First-principles data

ScFeP (space group Pnma) by r2SCAN → theoretical density 5.05 g/cc, formation energy ΔE_cp relative to the most competing phases 62 meV/atom, atomization energy per atom 5.09 eV per atom, total DOS at the Fermi energy 0.19 per eV per atom
Fe₁₃Si₃ (space group Pm3̄m, no. 221) by r2SCAN → theoretical density 7.42 g/cc, formation energy ΔE_cp relative to the most competing phases 17 meV/atom, atomization energy per atom 4.82 eV per atom, total DOS at the Fermi energy 0.71 per eV per atom